| compound | space group | case | theory | remark | a_iso(⁹¹Zr) [MHz] |
|---|---|---|---|---|---|
| monoclinic ZrO2 | P21/c | Ag on Zr's site, charge +2, spin 1/2, about C1 symmetry, nucleus: Zr with 7 O at 2.03 to 2.28 Å, 2.17 Å from the atom with the most spin | r2SCAN on HSE06 geometries | a lower, rearranged state exists; the isotropic part is numerically unsure by about 3 MHz; the isotropic part lacks core polarization; in a test radical the isotropic part was over 25% off the all-electron value | 10.8 |